CHGNet 0.3.0 (machine-learned potential) gives a sheet of HfSn2Te3S2Se a mixing energy relative to isostructural HfSn₂S₅Se and HfSn₂Te₅Se sheets of 16.62 meV per atom. r²SCAN gives a sheet of HfSn2Te2S3Se (remark: doubtful: it includes the strain energy of another functional's geometry) a mixing energy relative to isostructural HfSn₂S₅Se and HfSn₂Te₅Se sheets of 33.73 meV per atom. PET-OMat-S (machine-learned potential) predicts that a sheet of HfSn2Te4SSe has a mixing energy relative to isostructural HfSn₂S₅Se and HfSn₂Te₅Se sheets of -25.78 meV per atom.